When an Al_Se× center in triclinic AlFO4Se in P-1, No. 2 (28 atoms/cell) is calculated with r2SCAN+D3(BJ), the net spin magnetisation per cell is 3 μB and the maximum local spin moment is 0.655 μB.

When the (010) surface of MgCd2O3 in Cc (15.6 Å film) is calculated with HISS, the CBM depth below vacuum is 4.0 eV.

When hexagonal Li2SiZn(0001) surface in P6_3/mmc, No. 194 (8.1 Å thick film) is calculated with r²SCAN, the nearest-neighbor distance averaged over all atoms is 2.549 angstrom, the z_max − z_min of the slab's atomic positions is 6.690 angstrom and the minimum interatomic distance is 2.418 angstrom.

We ran r2SCAN+SOC on the (100) surface of In2AlN2As in Imm2 (9.2 Å film) and found that its ionization potential (IP) is 5.3 eV.